Calculated properties

When CaPb2Te3 (Immm) (under uniaxial strain of +1% in the [010] direction) is calculated with hybrid DFT (HSE06), the calculated E_gap is 1.58 eV. When Ba2CaTaO6 (C2/m) is calculated with OFR2, the calculated E_gap is 0.00 eV. When ZnTi2Te4 (C2/m) is calculated with r²SCAN+rVV10, the calculated E_gap is 0.00 eV. When SrNiCu4 (P-6m2) is calculated with GAM, the calculated E_gap is 0.00 eV.